First-principles data

Within HSE, the (110) surface plane of CuNbF6 (Fm-3m, No. 225) (terminated by 2 F over CuNbF2, from the bulk band edges) is found to have an electron affinity of 4.2 eV.
Within r²SCAN, the (001) surface plane of stannite-type Cu2ZnGeS4 (terminated by half a layer of Cu over 2 S, from the bulk band edges) is found to have an electron affinity of 4.0 eV.
The (110) surface plane of Mg2(BO3)F (Pnma, No. 62) (terminated by half a layer of O2F2 over Mg, from the bulk band edges) was studied in HSE, where its electron affinity equals 0.5 eV.
Within r2SCAN+rVV10, the (100) surface plane of zinc-blende MgTe (terminated by half a layer of Mg over Te, from the bulk band edges) is found to have an electron affinity of 4.1 eV.
Within HSE, the (001) surface plane of BiN2F3 (P21/m, No. 11) (terminated by N over N and 2 F, from the bulk band edges) is found to have an electron affinity of 2.6 eV.
Within r²SCAN, the (101) surface plane of olivine LiMgAsO4 (terminated by half a layer of Li over 2 O, from the bulk band edges) is found to have an electron affinity of 2.0 eV.
Within HSE, the (100) surface plane of Ba4Si2Te5Se3 (P1, No. 1) (terminated by Se (out of TeSe) over Ba2SiTe2 and 2 Se, from the bulk band edges) is found to have an electron affinity of 3.4 eV.
Within HSE, the (110) surface plane of BaLa2PdO5 (P4/mbm, No. 127) (terminated by half a layer of Ba2O2 over La, from the bulk band edges) is found to have an electron affinity of 0.0 eV.